Formula; Space group; Method; g(EF) [per eV per atom]
tetragonal calcium copper silicide (CaCu2Si2); I4/mmm, tetragonal; r²SCAN; 0.29
tetragonal lanthanum tin carbide (La4Sn2C); I4/mmm, tetragonal; r²SCAN; 0.12